Formula & Space group & Case & Theory & Remark & Result \\
\hline
Pt2RhTa & P4/mmm, no. 123 & - & HSE06 & doubtful: it includes the strain energy of another functional's geometry & formation energy from the elements -0.85 eV per atom \\
GaSeCl & P21/m, no. 11 & same cell size and shape as GaSCl & rVV10 & without LO-TO splitting & highest optical phonon frequency at Γ 402 cm-1 \\
SnTi2GeO8 & Cmmm, no. 65 & - & r²SCAN & - & density 5.419 g/cm^3; average nearest-neighbour interatomic distance 1.934 Å; a 6.500 Å; b-axis length 6.527 Å; lattice constant c 5.996 Å; Ti-site bond length averaged over the 6 nearest neighbours 1.965 Å \\
As5P3 & P3m1, no. 156 & under uniaxial strain of +1% in the [11-20] direction & rVV10 & - & volume 24.3 Å^3/atom \\
Rh3P2 & P-4m2, no. 115 & - & PBEsol+DMFT & - & max. long-lived d moment (PM state) 0.063 μB; largest instantaneous d-shell magnetic moment 1.177 μB; effective mass enhancement 1.088 \\
PtPd2Ta & P4/mmm, no. 123 & - & LDA & - & stiffness matrix element C13 226.4 GPa; stiffness matrix element C33 365.7 GPa; stiffness matrix element C44 88.46 GPa; Poisson's ratio ν_H in the Hill approximation 0.368; v_L (polycrystal) 4.856 km/s; polycrystalline transverse sound velocity 2.221 km/s \\
RhYLaGe & Amm2, no. 38 & - & HSE06 & - & volume 23.9 Å^3/atom \\
PbAuAs & P3m1, no. 156 & - & HSE06 & - & volume 24.3 Å^3/atom \\